## double perovskite Sr2ScSbO6 (010) [P21/c, #14], 5.7 Å film
WC results
remark: doubtful: it includes the strain energy of another functional's geometry
surface energy: 1.33 J/m²

## Ta3Pd (100) [Cmmm, #65], 10.3 Å film
r²SCAN+SOC results
remark: doubtful: it includes the strain energy of another functional's geometry
surface energy: 2.75 J/m²

## Ir5Pt (110) [P4/mmm, #123], 5.8 Å film
r2SCAN results
surface energy: 2.92 J/m²

## Ge2SeTe (010) [Cm, #8], 4.0 Å film
HSE06 results
surface energy: 0.19 J/m²

## HfTi2GeO8 (010) [Immm, #71], 9.7 Å film
r²SCAN+D3(BJ)-ATM results
surface energy: 1.34 J/m²

## HfNb2Mo (110) [P4/mmm, #123], 4.6 Å film
r2SCAN results
surface energy: 2.19 J/m²

## MgSn4Te5 (11-20) [R-3m, #166], 8.8 Å film
HSE03 results
remark: doubtful: it includes the strain energy of another functional's geometry
surface energy: 0.17 J/m²

## Fe3Pt4Ni2 (001) [C2/m, #12], 7.6 Å film
r2SCAN results
surface energy: 2.13 J/m²

## CdSe (110) [P42/mnm, #136], 7.9 Å film
PBEsol results
surface energy: 0.30 J/m²

## TiRh2 (100) [Pnma, #62], 10.5 Å film
optB86b-vdW results
remark: doubtful: it includes the strain energy of another functional's geometry
surface energy: 2.80 J/m²

## Cs4RbCuSb2 (10-10) [R-3m, #166], 9.1 Å film
mBEEF results
remark: doubtful: it includes the strain energy of another functional's geometry
surface energy: 0.21 J/m²

## La5IrGa2 (010) [Pbam, #55], 12.1 Å film
r²SCAN+SOC results
remark: doubtful: it includes the strain energy of another functional's geometry
surface energy: 0.84 J/m²

## ZrOsAs [P-62m], (10-10) surface, 5.7 Å film
HSE06 results
remark: doubtful: it includes the strain energy of another functional's geometry
surface energy: 2.25 J/m²

## Cu5Si [P-62m], (10-10) surface, 11.4 Å film
r2SCAN results
surface energy: 1.65 J/m²

## ZrO2 (110) [Pca21, #29], 3.6 Å film
HSEsol results
remark: doubtful: it includes the strain energy of another functional's geometry
surface energy: 1.22 J/m²
experimental value: ZrO2 (amorphous): mean surface energy = 0.7 J/m² (surface enthalpy, derived from calorimetric data)

## PtSnS [Pca21], (100) surface, 12.2 Å film
HSE06 results
surface energy: 1.12 J/m²

## YFeGe (100) [I4/mmm, #139], 4.0 Å film
r2SCAN results
remark: doubtful: it includes the strain energy of another functional's geometry
surface energy: 1.44 J/m²

## Fe4Ge (110) [I4/m, #87], 8.7 Å film
PBEsol results
surface energy: 3.12 J/m²

## W2Mo3 (110) [I4/mmm, #139], 6.7 Å film
PET-OMat-S (machine-learned potential) results
surface energy: 3.00 J/m²

## ScPtIn2 [Cmcm], (001) surface, 7.6 Å film
r²SCAN+SOC results
remark: doubtful: it includes the strain energy of another functional's geometry
surface energy: 1.29 J/m²

## CaPb2Te3 (010) [Immm, #71], 16.0 Å film
PBEsol results
surface energy: 0.28 J/m²

## Mg3Y3AuCu2 (10-10) [P-62m, #189], 6.4 Å film
HSE06 results
remark: doubtful: it includes the strain energy of another functional's geometry
surface energy: 1.22 J/m²

## HfTi2N2 (100) [Immm, #71], 9.3 Å film
HSE06 results
remark: doubtful: it includes the strain energy of another functional's geometry
surface energy: 2.96 J/m²

## PdSeI2 (010) [P-1, #2], 12.8 Å film
PBEsol results
surface energy: 0.43 J/m²